Computed values

* wurtzite AlN [P63mc], B on Al's site next to Sc on Al's site, charge -1, spin 1/2, about C1 symmetry, nucleus: B with 4 N at 1.55 to 1.72 Å, part of the defect, 3.14 Å from the atom with the most spin: hybrid DFT (HSE06) (remark: in a test radical the isotropic part was over 25% off the all-electron value) smallest-magnitude principal value of the ¹¹B hyperfine tensor 58.1 MHz, intermediate-magnitude principal value of A(¹¹B) 58.2 MHz, ¹¹B principal hyperfine component Azz (largest in magnitude) 65.7 MHz, core contribution to A_iso(¹¹B) -1.19 MHz
* h-BN [P63/mmc], Be on B's site next to Be on B's site, at the measured lattice, charge 0, spin 1, about C1 symmetry, nucleus: B with 3 N at 1.44 to 1.46 Å, 3.97 Å from the atom with the most spin: hybrid DFT (HSE06) (remark: in a test radical the isotropic part was over 25% off the all-electron value) smallest-magnitude principal value of the ¹¹B hyperfine tensor -6.67 MHz, intermediate-magnitude principal value of A(¹¹B) -11.0 MHz, ¹¹B principal hyperfine component Azz (largest in magnitude) -12.2 MHz, core contribution to A_iso(¹¹B) 1.19 MHz
* 4H-CSi [P6_3mc, hexagonal], defect pair of a boron-on-silicon substitution and a vanadium-on-silicon substitution, 4H polytype, charge -1, spin 1/2, on the hexagonal site of Si and the quasi-cubic site of Si, about C1 symmetry, nucleus: B with 4 C at 1.73 to 1.79 Å, part of the defect, 3.0 Å from the atom with the most spin: hybrid DFT (HSE06) (remark: in a test radical the isotropic part was over 25% off the all-electron value) smallest-magnitude principal value of the ¹¹B hyperfine tensor 17.3 MHz, intermediate-magnitude principal value of A(¹¹B) 17.7 MHz, ¹¹B principal hyperfine component Azz (largest in magnitude) 22.6 MHz, core contribution to A_iso(¹¹B) -0.97 MHz